We ran r2SCAN+rVV10, harmonic on monazite-type calcium selenate and found that its lowest zone-center optical phonon frequency from r2SCAN (imaginary modes shown as negative) is 67 1/cm, its highest Γ-point phonon frequency without LO-TO splitting (r2SCAN) is 915 1/cm, its softest cell-doubling zone-boundary phonon in r2SCAN (imaginary frequencies given as negative) is 46 1/cm, its max. imag. phonon freq. (r2SCAN, listed as negative, 0 if none) is 0 1/cm, its maximum phonon frequency (r2SCAN) is 958 1/cm and its average phonon frequency (r2SCAN) is 390 1/cm.
We ran r2SCAN, harmonic on CsAcNb2O7 [P4/mmm, No. 123] and found that its lowest zone-center optical phonon frequency from r2SCAN (imaginary modes shown as negative) is 46 1/cm, its highest Γ-point phonon frequency without LO-TO splitting (r2SCAN) is 936 1/cm, its softest cell-doubling zone-boundary phonon in r2SCAN (imaginary frequencies given as negative) is 22 1/cm, its max. imag. phonon freq. (r2SCAN, listed as negative, 0 if none) is 0 1/cm, its maximum phonon frequency (r2SCAN) is 936 1/cm and its average phonon frequency (r2SCAN) is 311 1/cm.
When Sc2MoO6 [P321] is calculated with r2SCAN, harmonic, the lowest zone-center optical phonon frequency from r2SCAN (imaginary modes shown as negative) is 40 1/cm, the highest Γ-point phonon frequency without LO-TO splitting (r2SCAN) is 816 1/cm, the softest cell-doubling zone-boundary phonon in r2SCAN (imaginary frequencies given as negative) is 57 1/cm, the max. imag. phonon freq. (r2SCAN, listed as negative, 0 if none) is 0 1/cm, the maximum phonon frequency (r2SCAN) is 816 1/cm and the average phonon frequency (r2SCAN) is 376 1/cm.
We ran r2SCAN, harmonic on YGa2 [P6/mmm, No. 191] (element: Ga) and found that its lowest zone-center optical phonon frequency from r2SCAN (imaginary modes shown as negative) is 44 1/cm, its highest Γ-point phonon frequency without LO-TO splitting (r2SCAN) is 275 1/cm, its softest cell-doubling zone-boundary phonon in r2SCAN (imaginary frequencies given as negative) is 53 1/cm, its max. imag. phonon freq. (r2SCAN, listed as negative, 0 if none) is 0 1/cm, its maximum phonon frequency (r2SCAN) is 282 1/cm and its average phonon frequency (r2SCAN) is 148 1/cm.